Calculated properties

PET-MAD-S 1.6 (machine-learned potential) predicts that RbK₃N₄F₂ (Cm, #8) has a formation energy of -1.3 eV per atom.

r2SCAN meta-GGA gives AlAsO4 (Cmmm) a lattice constant a of 5.995 Å, a lattice constant b of 6.328 Å, a lattice constant c of 2.829 Å, a density of 5.133 g/cm³ and a mean distance to the nearest neighbour of 1.828 Å. In experiments on AlAsO4 (alarsite, P3121), the density is 3.32 g/cm³.